Calculated properties

orthorhombic ordered Zn$_3$Sn$_{0.5}$Ge$_{0.5}$ (space group No. 25), constrained to the Cu$_6$SnGe lattice / GGA-PBEsol / mean distance to the nearest neighbour 2.534 Å / mean distance from the Zn site to its 12 nearest neighbours 2.640 Å
Sr2RuSnO6 (space group I4/m, #87), uniaxial [110] strain of +1.5%, laterally clamped / GGA-PBE (remark: not the ground state) / mean distance to the nearest neighbour 2.139 Å / shortest distance from Ru to its first shell of neighbours 1.979 Å / longest distance from Ru to its first shell of neighbours 2.065 Å
rhombohedral ordered In$_{0.75}$Al$_{0.25}$P$_{0.5}$As$_{0.5}$ (space group No. 160), under uniaxial strain of +1.5% in the [1$\bar{1}$00] direction, other dimensions fixed / GGA-PBE / mean distance to the nearest neighbour 2.555 Å / shortest distance from In to its first shell of neighbours 2.580 Å / longest distance from In to its first shell of neighbours 2.692 Å
hexagonal ZrN (space group No. 194), under uniaxial strain of +1% in the [0001] direction, other dimensions fixed / GGA-PBEsol / mean distance to the nearest neighbour 2.320 Å / shortest distance from N to its first shell of neighbours 2.320 Å / longest distance from N to its first shell of neighbours 2.320 Å
ZrW2 (space group Fd-3m), -3.6% biaxial strain in the (001) plane, other dimensions held / GGA-PBE / mean distance to the nearest neighbour 2.763 Å / shortest distance from W to its first shell of neighbours 2.609 Å / longest distance from W to its first shell of neighbours 2.658 Å
monoclinic ordered Sn$_{1.5}$Ge$_{1.5}$N$_4$ (space group No. 6), under biaxial strain of +2.25% in the (001) plane, other dimensions fixed / GGA-PBEsol / mean distance to the nearest neighbour 1.915 Å / shortest distance from Sn to its first shell of neighbours 2.001 Å / longest distance from Sn to its first shell of neighbours 2.078 Å
hexagonal WC (space group P-6m2), on the lattice of WN / GGA-PBEsol / mean distance to the nearest neighbour 2.183 Å / mean distance from the C site to its 6 nearest neighbours 2.183 Å
orthorhombic Ta$_3$N$_5$ (space group No. 63), under biaxial strain of +1.6% in the (001) plane, other dimensions fixed / GGA-PBE / mean distance to the nearest neighbour 2.033 Å / shortest distance from N to its first shell of neighbours 1.980 Å / longest distance from N to its first shell of neighbours 2.305 Å
6H-SiC (space group P63mc), +1.8% shear strain between [11-20] and [0001] / GGA-PBE / mean distance to the nearest neighbour 1.890 Å / shortest distance from Si to its first shell of neighbours 1.889 Å / longest distance from Si to its first shell of neighbours 1.903 Å
tetragonal Ag$_2$PdPbO$_4$ (space group No. 119), constrained to the Ag$_2$PdSnO$_4$ lattice / GGA-PBEsol / mean distance to the nearest neighbour 2.196 Å / mean distance from the Pb site to its 2 nearest neighbours 2.325 Å
tetragonal ordered Sc$_{0.75}$In$_{0.25}$N (space group No. 123), under uniaxial strain of +2% in the [100] direction, other dimensions fixed / GGA-PBEsol / mean distance to the nearest neighbour 2.231 Å / shortest distance from N to its first shell of neighbours 2.195 Å / longest distance from N to its first shell of neighbours 2.350 Å
InScSTe$_2$, sheet, under an in-plane biaxial strain of +1% / GGA-PBEsol / mean distance to the nearest neighbour 2.748 Å / height between the outermost atoms 6.440 Å / shortest distance from Te to its first shell of neighbours 2.816 Å / longest distance from Te to its first shell of neighbours 3.100 Å
rhombohedral AgInPI (space group No. 160), constrained to the NaInPI lattice / GGA-PBEsol / mean distance to the nearest neighbour 2.812 Å
tetragonal CrTi$_5$ZrN$_7$ (space group No. 107), +1.2% shear deformation between [001] and [100] / GGA-PBEsol / mean distance to the nearest neighbour 2.054 Å / shortest distance from Ti to its first shell of neighbours 1.962 Å / longest distance from Ti to its first shell of neighbours 2.313 Å
Pb3Sn2TiO9 (space group Pm), +1.6% biaxial strain in the (001) plane, other dimensions held / GGA-PBEsol / mean distance to the nearest neighbour 2.069 Å / shortest distance from Pb to its first shell of neighbours 2.357 Å / longest distance from Pb to its first shell of neighbours 2.694 Å
GeGa2S4 (space group I-4m2), on the lattice of GeSb2S4 / GGA-PBE / mean distance to the nearest neighbour 2.420 Å / mean distance from the Ga site to its 6 nearest neighbours 2.634 Å